First-principles data

gaseous Cu(acac)(C2H4), name: (acetylacetonato)(ethylene)copper by binary-encounter-Bethe (BEB) theory on G0W0 levels//ωB97X-D3(BJ) (remark: not checked against measurements) -> 10 eV total electron ionisation (EI) cross-section 0.457 Å², 12 eV total electron ionisation (EI) cross-section 1.33 Å², 15 eV total electron ionisation (EI) cross-section 3.36 Å², 20 eV total electron ionisation (EI) cross-section 8.24 Å², 30 eV total electron ionisation (EI) cross-section 15.8 Å², 50 eV total electron ionisation (EI) cross-section 22.7 Å²
gaseous SnFBr2, name: dibromofluorotin by binary-encounter-Bethe (BEB) theory on G0W0 levels//ωB97X-D3(BJ) (remark: not checked against measurements) -> 10 eV total electron ionisation (EI) cross-section 0.0209 Å², 12 eV total electron ionisation (EI) cross-section 0.458 Å², 15 eV total electron ionisation (EI) cross-section 2.43 Å², 20 eV total electron ionisation (EI) cross-section 5.65 Å², 30 eV total electron ionisation (EI) cross-section 9.65 Å², 50 eV total electron ionisation (EI) cross-section 12.5 Å²